DFT results

## anatase TiO2, K replacing Ti
hybrid DFT (HSE06) results
remark: this charge state isn't settled
minimum K–O interatomic distance in charge state -3: 2.23 Å
K off-site displacement, q = -3: 0.01 Å

## (110) face of CsCl-type NiAl with an isolated O adatom in each surface cell, slab cell with in-plane area A = 93 Å^2
LAK + Boltzmann transport results
remark: the same calculation in r2SCAN missed its lab check on pure metals
diffuse scattering fraction 1 - p (0 for specular scattering): 0.517
resistivity size-effect coefficient per surface, Δρ × t, thick-film limit, average over current directions: 7.20 μΩ cm nm
dρ/d(1/t) per surface in the thick-film limit, J ∥ [001]: 5.23 μΩ cm nm
dρ/d(1/t) per surface in the thick-film limit, J ∥ [1-10]: 9.17 μΩ cm nm
effective diffuse-scattering area per defect: 27.0 Å²
rise in ρd above the clean-surface value, normalised to one defect per nm²: 3.76 μΩ cm nm